First-principles data

* Rh (111)/HfO2 (101) (tetragonal zirconia structure) interface: r²SCAN+rVV10 with HSE06 band edges Schottky barrier to the conduction band 2.95 eV
* CdCl2 (0001) covered by TiH2 (101): r²SCAN+rVV10 minimum interfacial distance 2.84 Å, interface dipole Δ 0.0145 eV
* Tl (0001)/Ti2N (110) (anti-rutile type) interface: r²SCAN+rVV10 W_sep 2.14 J/m², work of adhesion (lesser of the work of separation and twice the metal surface energy) 0.938 J/m², angle of contact 0 °, metal–substrate distance 1.66 Å
* monolayer PdSe2 on CoSi2(111): r²SCAN+rVV10 with HSE06 band edges (remark: the sheet didn't stay whole; this method failed a lab check: a barrier's change between two contacts, against spectra) Schottky barrier to the conduction band 0.973 eV, Schottky barrier to the valence band 1.27 eV
* monoclinic BiVO4 (010) covered by Sb2Te3 (0001): r²SCAN+rVV10 W_sep 0.322 J/m², minimum interfacial distance 3.12 Å, interface dipole Δ -0.486 eV
* MgS (100) covered by AlSb (110), fit 2: r²SCAN+rVV10 W_sep 0.268 J/m², minimum interfacial distance 2.39 Å, interface dipole Δ 1.37 eV
* Sr3SiO5 (110) covered by MoP (0001): r²SCAN+rVV10 (remark: this method failed a lab check: work of separation) W_sep 1.66 J/m²
* KNbO3 (100) covered by hexagonal NbN (10-10), fit 2: r²SCAN+rVV10 minimum interfacial distance 1.87 Å, interface dipole Δ 3.48 eV
* β-Al0.75In0.5Ga0.75O3/β-Ga2O3 on β-Al0.75In0.5Ga0.75O3(−201): a dielectric-dependent hybrid + SOC (remark: this method failed a lab check: barrier for holes) valence band lineup (β-Al0.75In0.5Ga0.75O3 measured from β-Ga2O3) 0.195 eV
* bilayer In2Te5: r²SCAN+rVV10 interfacial normal stiffness 43.1 GPa/nm, shear stiffness per unit area 9.18 GPa/nm, vdW gap between facing atomic planes 2.78 Å
* Al0.5Ga0.5As0.1875Sb0.8125/GaSb on GaSb(001): HSE06 + SOC conduction band lineup (GaSb measured from Al0.5Ga0.5As0.1875Sb0.8125) -0.251 eV, valence band lineup (Al0.5Ga0.5As0.1875Sb0.8125 measured from GaSb) -0.281 eV, theoretical band gap Eg of Al0.5Ga0.5As0.1875Sb0.8125 1.12 eV, theoretical band gap Eg of GaSb 0.589 eV
* In0.125Ga0.875As/In0.3125Al0.25Ga0.4375As on InP(001): HSE06 + SOC conduction band lineup (In0.3125Al0.25Ga0.4375As measured from In0.125Ga0.875As) 0.196 eV, valence band lineup (In0.125Ga0.875As measured from In0.3125Al0.25Ga0.4375As) 0.203 eV, theoretical band gap Eg of In0.125Ga0.875As 0.616 eV, theoretical band gap Eg of In0.3125Al0.25Ga0.4375As 1.01 eV
* Na2Te (110) covered by Ca2Si (011): r²SCAN+rVV10 W_sep 0.854 J/m², minimum interfacial distance 2.89 Å, interface dipole Δ -0.0849 eV
* CdBr2 (0001) [4H polytype] covered by InSiTe3 (0001): r²SCAN+rVV10 W_sep 0.237 J/m², minimum interfacial distance 4.05 Å, interface dipole Δ 0.0394 eV
* GaW/amorphous HfSiO4: r2SCAN meta-GGA (remark: a learned potential made the glass) work function Φ of the detached electrode 4.45 eV, rigid work of separation 0.371 J/m²
* TiCoSb (110) deposited on c-BN (110): r²SCAN+rVV10 with HSE06 band edges valence band lineup (TiCoSb measured from BN) 1.81 eV, conduction band lineup (TiCoSb measured from BN) -2.59 eV